First-principles data

1. BaCaTi2O6 (space group P4/mmm): DFT (PBE) theoretical smallest direct gap 2.151 eV
2. PbZrO3 (space group Amm2, orthorhombic), at 3 GPa: HSE06 hybrid DFT theoretical smallest direct gap 3.945 eV